a-InGaZnO4 (6.9 OH/nm²), surface O atom (bonded to H and In, and to Pt of the adsorbate; level with the adsorbate-free surface's top heavy atom) beside intact adsorbed Pt(MeCp)Me3, areal coverage of 0.86 per square nanometer; r²SCAN on r²SCAN+rVV10 geometries (remark: one small patch, and a learned potential made the glass; the surface is metastable, as it has a lower form; partly dissociated, with a bond stretched by over 18%; a bond of the surface opens); net Bader charge of the oxygen atom in the ground state: -1.24 e; net Bader charge of the core-ionized oxygen atom, core-hole charge included: -1.05 e
TiN(111) slab capped by a complete layer of NH in place of the next N plane, Ru atom (bonded to 4 O) of intact adsorbed RuO4, areal coverage of 1.08 per square nanometer; PBEsol ΔSCF on r²SCAN+rVV10 geometries (remark: not checked against measurements; an idealized termination; a bond of the surface opens; less sure for a transition metal in a compound); E_B(Ru 3d5/2) + Φ(adsorbate-free surface) − E_B(Ru 3d5/2 of Ru bonded to 4 O in gas-phase RuO4): -9.79 eV
lone Ni adatom at a step of W(110) whose edge runs along a close-packed row; r²SCAN+rVV10 (remark: the slab's magnetism may be an artefact); shortest distance to an W atom at the bottom of the step: 2.35 angstrom; atoms-in-molecules (Bader) charge at the step foot: -0.42 e; size of the Hirshfeld local spin moment at the step foot: 0.01 μB
amorphous InGaZnO_x (In/Ga/Zn molar ratio 1/4/1), O atom (bonded to 3 Ga; 3.66 Å from the defect) at interstitial H (charge +1; as a hydroxyl; nearest metals Ga at 2.4 Å, Ga at 2.4 Å, Ga at 2.8 Å, Zn at 2.9 Å and Ga at 3.0 Å); r²SCAN (remark: not checked against measurements; a learned potential made the glass; without the cell's charged background, about 0.2 eV higher per unit of positive charge; with the core hole its sign may differ); ΔE_B(O 1s, initial state) with respect to the pristine-film O average: 0.21 eV; ΔE_B(O 1s, initial state) with respect to the same site in the defect-free cell: 0.16 eV
2×1-reconstructed clean Ge(001), reaction H2Se(g) → SeH* + H* (dissociative adsorption) at neighbouring atoms of two dimers in one row (bare Ge and bare Ge), 2.56 nm² supercell; r²SCAN+rVV10; difference in zero-point energy between the transition state and the adsorbed state: -0.07 eV; ZPE(TS) − ZPE(separated reactants): -0.01 eV; ΔZPE_ads before reaction: 0.06 eV; ZPE(product) − ZPE(separated reactants): 0.05 eV
deposition of one formula unit of solid NiSi2 from one Ni(CH2CHCH2)2(g) and 2 SiH3CH3(g), releasing 3 C2H4(g), C2H2(g) and 4 H2(g); rev-vdW-DF2 (remark: this method missed its lab check, putting depositions too far uphill); reaction energy (electronic): 2.33 eV; ΔG_rxn (200 °C, each gas at 1 bar): -1.10 eV; ΔG_rxn (300 °C, each gas at 1 bar): -1.73 eV; ΔG_rxn (400 °C, each gas at 1 bar): -2.36 eV
monoclinic HfO2, Pd dopant on a Hf site, charge -1, spin 1/2, about C1 symmetry, nucleus: O with 1 Pd at 1.97 Å and 2 Hf at 2.05 to 2.07 Å, 1.97 Å from the atom with the most spin; r²SCAN on HSE06 geometries (remark: in a test radical the isotropic part was over 25% off the all-electron value); ¹⁷O A_iso: -10.6 MHz; anisotropic part b of the ¹⁷O hyperfine interaction (A∥ = a_iso + 2b): -2.91 MHz
gas-phase conversion of PtF6 to PtClF5 via protonolysis by HCl with release of HF; CCSD(T)//ωB97X-D3(BJ) (remark: the same calculation in ωB97M-V missed its lab check on activation energies; a large T1 diagnostic; strong spin-orbit coupling is left out; its basis overbinds saddles with such heavy atoms, so the barrier is probably too low); enthalpy of the transition state at 298 K relative to the separated reactants for step 2 of 2 on the triplet pathway: -18.5 kJ/mol